DFT results

r2SCAN predicts that Zn substituting for Al in Ta2WAl (P4/mmm) (1 in 8) has a substitution energy of 0.45 eV.
r2SCAN+rVV10 gives Cd$_{\mathrm{Al}}$ in Al$_2$C (P$\bar{3}$m1, No. 164) (sublattice concentration 1/18) a substitution energy of 2.18 eV.
r2SCAN predicts that Sr$_{\mathrm{Ba}}$ in Ba$_2$Au$_4$AgZn$_3$ (C222, No. 21) (sublattice concentration 1/6) has a substitution energy of 0.06 eV.
vdW-DF2 gives Ru$_{\mathrm{Ta}}$ in β-lithium orthotantalate (sublattice concentration 1/4) (remark: doubtful: it includes the strain energy of another functional's geometry) a substitution energy of 7.32 eV.
rev-vdW-DF2 predicts that Cu$_{\mathrm{Ag}}$ in 2H-elemental silver (sublattice concentration 1/36) (remark: doubtful: it includes the strain energy of another functional's geometry) has a substitution energy of 0.38 eV.
PET-OMat-S (machine-learned potential) predicts that Re$_{\mathrm{Ge}}$ in L12 Fe$_3$Ge (sublattice concentration 1/8) has a substitution energy of 1.06 eV.
r2SCAN+SOC predicts that C$_{\mathrm{P}}$ (site 2 of 2) in Nb$_2$AsP (C2, No. 5) (sublattice concentration 1/9) has a substitution energy of 2.79 eV.
PBEsol gives Gd$_{\mathrm{Y}}$ (site 1 of 2) in YSi$_3$ (I4/mmm, No. 139) (sublattice concentration 1/8) a substitution energy of -0.13 eV.
PBEsol+D3 gives Na$_{\mathrm{Rb}}$ in α-rubidium azide (I4/mcm, No. 140) (sublattice concentration 1/8) (remark: doubtful: it includes the strain energy of another functional's geometry) a substitution energy of 0.77 eV.
r2SCAN predicts that Mn$_{\mathrm{Ni}}$ (next to 2 Cr, 8 Ni and 2 Sb) in CrNi$_6$Sb (P4/mmm, No. 123) (sublattice concentration 1/24) has a substitution energy of 0.08 eV.
PBEsol gives As$_{\mathrm{Sb}}$ in Ca$_3$NSb (P6$_3$/mmc, No. 194) (sublattice concentration 1/6) a substitution energy of 0.28 eV.
BEEF-vdW predicts that Sn$_{\mathrm{In}}$ in Ca$_3$Pt$_8$In (R3m, No. 160) (sublattice concentration 1/4) (remark: doubtful: it includes the strain energy of another functional's geometry) has a substitution energy of 0.35 eV.
r2SCAN+SOC predicts that Cu substituting for Au in Mg2Y3Au2AgIn (Cm) (1 in 6) (remark: doubtful: it includes the strain energy of another functional's geometry) has a substitution energy of 1.66 eV.
MACE-MPA-0+D3(BJ) (machine-learned potential) gives Sr$_{\mathrm{K}}$ (site 1 of 2) in K$_3$LaBr$_6$ (R$\bar{3}$, No. 148) (sublattice concentration 1/12) a substitution energy of -0.54 eV.
r2SCAN predicts that Cd$_{\mathrm{In}}$ (site 2 of 3) in Pt$_3$In$_2$ (P6$_3$/mmc, No. 194) (sublattice concentration 1/16) (remark: doubtful) has a substitution energy of 0.78 eV.
HSE06 gives Te substituting for Se in YTlSSe (P63mc) (1 in 8) (remark: doubtful: it includes the strain energy of another functional's geometry) a substitution energy of 0.78 eV.
MACE-MPA-0 (machine-learned potential) gives Cr$_{\mathrm{Mo}}$ in V$_2$MoAl (P4$_2$/mmc, No. 131) (sublattice concentration 1/8) a substitution energy of 0.10 eV.
SevenNet-l3i5 (machine-learned potential) gives Pt$_{\mathrm{Au}}$ in Ta$_2$AuAl (Immm, No. 71) (sublattice concentration 1/9) (remark: doubtful: it relaxed to a cell whose proportions differ from the given one's by over 8%) a substitution energy of -0.84 eV.
r2SCAN+SOC gives Pt$_{\mathrm{Rh}}$ in Nb$_5$Ir$_4$Rh (P4/mmm, No. 123) (sublattice concentration 1/4) (remark: doubtful: it includes the strain energy of another functional's geometry) a substitution energy of -0.64 eV.
HSE06 predicts that the Bi_Ge defect in Cu2GeS2Te2Zn (Fmm2) (on 1 of 4 sublattice sites) has a substitution energy of 0.93 eV.
BEEF-vdW predicts that Se$_{\mathrm{P}}$ in Hf$_2$NiP (P$\bar{1}$, No. 2) (sublattice concentration 1/8) (remark: doubtful: it includes the strain energy of another functional's geometry) has a substitution energy of 1.05 eV.
PET-OMat-S+D3(BJ) (machine-learned potential) predicts that Pt$_{\mathrm{Bi}}$ in rhombohedral BiAlO$_3$ (R3c, No. 161) (sublattice concentration 1/8) has a substitution energy of 4.51 eV.
r2SCAN predicts that Zn substituting for Ga in AgGaO2 (Pna21) (1 in 8) (remark: doubtful) has a substitution energy of 2.72 eV.
rVV10 gives Bi$_{\mathrm{Pt}}$ in Sn$_3$PtS$_3$Se$_5$ (P3m1, No. 156) (sublattice concentration 1/4) a substitution energy of 0.79 eV.